{"formula": "scheelite-type VYO₄ (001)", "case": "film thickness 11.3 Å", "xc": "PBE", "surface energy γ [J/m^2]": 0.6}
{"formula": "L11 CuNi (101̄0)", "case": "film thickness 5.7 Å", "xc": "PBE", "remark": "doubtful: it includes the strain energy of another functional's geometry", "surface energy γ [J/m^2]": 1.9}
{"formula": "intermetallic AgCuNiSn (110)", "sg": "F4̄3m", "case": "film thickness 4.4 Å", "xc": "r2SCAN", "surface energy γ [J/m^2]": 0.9}
{"formula": "VPtSi", "sg": "F-43m", "case": "(110) surface, 4.1 Å film", "xc": "PET-OMat-S (machine-learned potential)", "surface energy γ [J/m^2]": 1.7}
{"formula": "In2AlP3", "sg": "I-4m2", "case": "(100) surface, 6.1 Å film", "xc": "PBEsol", "surface energy γ [J/m^2]": 0.8}
{"formula": "intermetallic TiNbRu₄Al₂ (101̄0)", "sg": "R3̄m", "case": "film thickness 3.7 Å", "xc": "r2SCAN", "remark": "doubtful: it includes the strain energy of another functional's geometry", "surface energy γ [J/m^2]": 2.9}
{"formula": "delta′-Ti₂N (110)", "case": "film thickness 5.9 Å", "xc": "SevenNet-l3i5 (machine-learned potential)", "surface energy γ [J/m^2]": 2.0}
{"formula": "GaInPSb (112̄0)", "sg": "R3m", "case": "film thickness 8.4 Å", "xc": "MACE-MPA-0 (machine-learned potential)", "surface energy γ [J/m^2]": 0.3}